First-principles data

NiSi (No. 62), nitrogen substituting for nickel at an off-centre position, MnP-type structure, 96-site supercell by r²SCAN -> middle eigenvalue of the elastic dipole Pij -0.2 eV, largest eigenvalue of the elastic dipole tensor 9.9 eV
CuAl2 (I4/mcm), Cl off-centre on a vacant Al site, θ phase structure, 96-site supercell by r²SCAN (remark: the lone Cl has another site of nearly the same energy) -> middle eigenvalue of the elastic dipole Pij 11.1 eV, largest eigenvalue of the elastic dipole tensor 13.3 eV